DFT results

Q: What does scalar-relativistic r2SCAN give for a two-atom system of uncharged Be and Mo in free space (best candidate found for the electronic ground state)?
A: The E(next) − E(lowest) for the electron configurations found at R = 1.5 Å is 0.18 eV, the E(next) − E(lowest) for the electron configurations found at R = 1.6 Å is 0.10 eV, the E(next) − E(lowest) for the electron configurations found at R = 1.8 Å is 0.23 eV, the E(next) − E(lowest) for the electron configurations found at R = 2 Å is 0.32 eV and the E(next) − E(lowest) for the electron configurations found at R = 2.2 Å is 0.76 eV.

Q: What does scalar-relativistic r2SCAN give for a two-atom system of uncharged Na and La in free space (best candidate found for the electronic ground state)?
A: The E(next) − E(lowest) for the electron configurations found at R = 0.5 Å is 0.04 eV, the E(next) − E(lowest) for the electron configurations found at R = 0.6 Å is 0.54 eV, the E(next) − E(lowest) for the electron configurations found at R = 0.8 Å is 0.15 eV, the E(next) − E(lowest) for the electron configurations found at R = 0.9 Å is 0.25 eV, the E(next) − E(lowest) for the electron configurations found at R = 1 Å is 0.26 eV and the E(next) − E(lowest) for the electron configurations found at R = 1.1 Å is 0.08 eV.

Q: What does scalar-relativistic r2SCAN give for an isolated pair of neutral Pd and Sb atoms (lowest electronic state found)?
A: The E(next) − E(lowest) for the electron configurations found at R = 1 Å is 0.82 eV, the E(next) − E(lowest) for the electron configurations found at R = 1.1 Å is 0.71 eV, the E(next) − E(lowest) for the electron configurations found at R = 1.2 Å is 0.08 eV, the E(next) − E(lowest) for the electron configurations found at R = 1.3 Å is 0.86 eV, the E(next) − E(lowest) for the electron configurations found at R = 1.4 Å is 0.83 eV and the E(next) − E(lowest) for the electron configurations found at R = 1.5 Å is 0.36 eV.

Task: estimate the scalar-relativistic r2SCAN result for a two-atom system of uncharged Mn and Hg in free space (best candidate found for the electronic ground state).
Answer: E(next) − E(lowest) for the electron configurations found at R = 1.1 Å 0.61 eV, E(next) − E(lowest) for the electron configurations found at R = 1.2 Å 0.11 eV, E(next) − E(lowest) for the electron configurations found at R = 1.3 Å 0.02 eV, E(next) − E(lowest) for the electron configurations found at R = 1.4 Å 0.03 eV, E(next) − E(lowest) for the electron configurations found at R = 1.5 Å 0.03 eV and E(next) − E(lowest) for the electron configurations found at R = 1.6 Å 0.16 eV

Q: What does scalar-relativistic r2SCAN give for a two-atom system of uncharged Mn and La in free space (best candidate found for the electronic ground state)?
A: The E(next) − E(lowest) for the electron configurations found at R = 0.3 Å is 0.77 eV, the E(next) − E(lowest) for the electron configurations found at R = 0.4 Å is 0.99 eV, the E(next) − E(lowest) for the electron configurations found at R = 0.45 Å is 0.62 eV, the E(next) − E(lowest) for the electron configurations found at R = 0.5 Å is 0.91 eV, the E(next) − E(lowest) for the electron configurations found at R = 0.6 Å is 0.76 eV and the E(next) − E(lowest) for the electron configurations found at R = 1.4 Å is 0.92 eV.

Q: What does scalar-relativistic r2SCAN give for a two-atom system of uncharged Sc and Te in free space (best candidate found for the electronic ground state)?
A: The E(next) − E(lowest) for the electron configurations found at R = 1.4 Å is 0.20 eV, the E(next) − E(lowest) for the electron configurations found at R = 1.5 Å is 0.11 eV, the E(next) − E(lowest) for the electron configurations found at R = 1.6 Å is 0.36 eV, the E(next) − E(lowest) for the electron configurations found at R = 1.8 Å is 0.94 eV, the E(next) − E(lowest) for the electron configurations found at R = 2 Å is 0.93 eV and the E(next) − E(lowest) for the electron configurations found at R = 2.2 Å is 0.79 eV.

Q: What does scalar-relativistic r2SCAN give for a two-atom system of uncharged Hg and Bi in free space (best candidate found for the electronic ground state)?
A: The E(next) − E(lowest) for the electron configurations found at R = 0.5 Å is 0.35 eV, the E(next) − E(lowest) for the electron configurations found at R = 0.8 Å is 0.34 eV, the E(next) − E(lowest) for the electron configurations found at R = 0.9 Å is 0.69 eV, the E(next) − E(lowest) for the electron configurations found at R = 1.3 Å is 0.01 eV, the E(next) − E(lowest) for the electron configurations found at R = 2 Å is 0.81 eV and the E(next) − E(lowest) for the electron configurations found at R = 2.2 Å is 0.33 eV.

Q: What does scalar-relativistic r2SCAN give for a two-atom system of uncharged Ca and Mo in free space (best candidate found for the electronic ground state)?
A: The E(next) − E(lowest) for the electron configurations found at R = 1.2 Å is 0.03 eV, the E(next) − E(lowest) for the electron configurations found at R = 1.3 Å is 0.11 eV, the E(next) − E(lowest) for the electron configurations found at R = 1.4 Å is 0.50 eV, the E(next) − E(lowest) for the electron configurations found at R = 1.5 Å is 0.72 eV, the E(next) − E(lowest) for the electron configurations found at R = 1.6 Å is 0.73 eV and the E(next) − E(lowest) for the electron configurations found at R = 1.8 Å is 0.48 eV.

Q: What does scalar-relativistic r2SCAN give for a two-atom system of uncharged N and Mn in free space (best candidate found for the electronic ground state)?
A: The E(next) − E(lowest) for the electron configurations found at R = 1.3 Å is 0.24 eV and the E(next) − E(lowest) for the electron configurations found at R = 1.4 Å is 0.17 eV.

Task: estimate the scalar-relativistic r2SCAN result for a two-atom system of uncharged S and Ca in free space (best candidate found for the electronic ground state).
Answer: E(next) − E(lowest) for the electron configurations found at R = 0.15 Å 0.57 eV, E(next) − E(lowest) for the electron configurations found at R = 0.2 Å 0.35 eV, E(next) − E(lowest) for the electron configurations found at R = 0.25 Å 0.03 eV, E(next) − E(lowest) for the electron configurations found at R = 0.3 Å 0.05 eV, E(next) − E(lowest) for the electron configurations found at R = 0.35 Å 0.42 eV and E(next) − E(lowest) for the electron configurations found at R = 0.7 Å 0.08 eV

Task: estimate the scalar-relativistic r2SCAN result for a two-atom system of uncharged N and Ir in free space (best candidate found for the electronic ground state).
Answer: E(next) − E(lowest) for the electron configurations found at R = 0.5 Å 0.59 eV and E(next) − E(lowest) for the electron configurations found at R = 0.7 Å 0.72 eV

Q: What does scalar-relativistic r2SCAN give for a two-atom system of uncharged Ca and Y in free space (best candidate found for the electronic ground state)?
A: The E(next) − E(lowest) for the electron configurations found at R = 0.25 Å is 0.67 eV, the E(next) − E(lowest) for the electron configurations found at R = 0.3 Å is 0.04 eV, the E(next) − E(lowest) for the electron configurations found at R = 0.35 Å is 0.40 eV, the E(next) − E(lowest) for the electron configurations found at R = 0.4 Å is 0.61 eV, the E(next) − E(lowest) for the electron configurations found at R = 0.45 Å is 0.49 eV and the E(next) − E(lowest) for the electron configurations found at R = 0.5 Å is 0.57 eV.